Calculated properties

Compound	Space group	Case	Method	Remark	Result
quartz (silica)	P3_221, No. 154	F_i center	HSE06 hybrid DFT	a lower state may be missing; this method missed its lab check on levels	zero-phonon line (ZPL) for electron capture at q = 0 5.76 eV; Franck-Condon shift dFC for capture of an electron by a center of charge 0 1.98 eV; average phonon energy for electron capture in charge state 0 82 meV; classical barrier for nonradiative electron capture in the 0 charge state 1.80 eV; Eem (radiative e⁻ capture, initial charge 0) 3.78 eV; emission FWHM at 300 K for electron capture in charge state 0 0.99 eV
amorphous InGaZnO4	-	O atom (bonded to 1 In and 2 Ga; to 1 In, 2 Ga and 1 Zn without the defect; 2.89 Å from the defect) at an O vacancy holding one H (charge +1; as H on metal; the missing O was bonded to 1 In, 1 Ga and 2 Zn; nearest metals Ga at 1.9 Å, In at 2.3 Å, Zn at 2.6 Å, Zn at 3.1 Å and In at 3.6 Å)	HSE06 on r2SCAN geometries	such values missed their lab check; a learned potential made the glass; includes a lasting rearrangement of the glass	¹⁷O QCC (C_Q) 5.43 MHz